Computed values

La2Ag4AlCdIn2 (P4mm, tetragonal) by optB86b-vdW (remark: doubtful: it includes the strain energy of another functional's geometry) → ΔH_mix relative to LaAg2AlIn (P4/mmm) and LaAg2CdIn (P4/mmm) 1.766 meV atom⁻¹